## SrLa₂S₂F₄ (space group I4/mmm), biaxially strained by +0.5% in the (001) plane
HSE06 results
remark: without LO-TO splitting
top zone-centre optical mode: 376 cm-1

## BaAgZn₂Ga (space group Imm2), at 2 GPa
r2SCAN results
remark: without LO-TO splitting
top zone-centre optical mode: 182 cm-1

## VPd₅Zn (space group P4/mmm)
HSE06 results
remark: without LO-TO splitting
top zone-centre optical mode: 253 cm-1

## Ba₄SSe₃ (space group R-3m), fixed Pb₄SSe₃ cell
PET-MAD-S 1.6 (machine-learned potential) results
remark: without LO-TO splitting
top zone-centre optical mode: 263 cm-1